| Formula | System | Theory | Remark | Result |
|---|---|---|---|---|
| SiO2(101) (α-cristobalite, single SiOH: 4.9 nm⁻²) | Cl atom (bonded to Zn; accepting an H bond from O; one of 2 alike) of intact adsorbed ZnCl2, adsorbed at an areal density of 0.61/nm² | HSE06 ΔSCF on r²SCAN+rVV10 geometries | not checked against measurements | E_B(Cl 2p3/2) − E_B(Cl 2p3/2, Cl bonded to Zn in ZnCl2 gas) -1.74 eV |
| Ru(0001) (clean surface) | Cl atom (bonded to 3 Ru of the surface) of reacted AlCl3 (split into AlCl2 (on Ru) and Cl (on Ru)), adsorbed at an areal density of 0.99/nm² | PBEsol ΔSCF on r²SCAN+rVV10 geometries | not checked against measurements; other products may be lower | ΔBE(Cl 2p3/2) vs. Cl bonded to Al in AlCl3(g) (adsorbate-free surface work function Φ added) -2.34 eV |